First-principles data

| Crystal | Space group | Case | Theory | Remark | ⁶⁹Ga principal hyperfine coupling constant (smallest in magnitude) [MHz] | ⁶⁹Ga A-tensor eigenvalue of intermediate magnitude [MHz] | ⁶⁹Ga A-tensor eigenvalue of largest magnitude [MHz] |
|---|---|---|---|---|---|---|---|
| wurtzite gallium nitride | P63mc | B dopant on a Ga site adjacent to a Ga vacancy defect, charge -2, spin 1/2, about C1 symmetry, nucleus: Ga with 4 N at 1.93 to 1.99 Å, 4.36 Å from the atom with the most spin | DFT-HSE06 | the isotropic part lacks core polarization | 31.9 | 32.0 | 51.4 |